MACE-MPA-0 (machine-learned potential) predicts that La1 Ni1 P2 Rh1 [I4̄m2] has a bulk modulus of 117 GPa. PET-OMAD-S (machine-learned potential) predicts that MgY3N [Pm-3m] has a bulk modulus of 75 GPa. PET-OMat-S (machine-learned potential) gives ordered Hf₀.₅Ti₀.₅Pd₂Al [P6̄m2] a bulk modulus of 147 GPa. DFT-LDA predicts that In3AlSbAs3 [Amm2] has a bulk modulus of 59 GPa. PET-OMat-S (machine-learned potential) predicts that Al5PAsSb3 [R3m] has a bulk modulus of 56 GPa. SevenNet-l3i5 (machine-learned potential) gives CsCuC2 [P4/mmm] a bulk modulus of 30 GPa. SevenNet-l3i5 (machine-learned potential) predicts that C2 Ge1 Ti4 Zn1 [P6̄m2] has a bulk modulus of 133 GPa. PET-OMAD-S (machine-learned potential) predicts that Au6 Sb3 Se2 Te1 [Cm] has a bulk modulus of 86 GPa.